{"formula": "Re diffusion in bulk Ir", "xc": "RPBE", "remark": "the same calculation in r2SCAN missed its lab check; not relaxed in its magnetic state", "E_m of the substitutional Re–Ir vacancy pair [eV]": 3.25}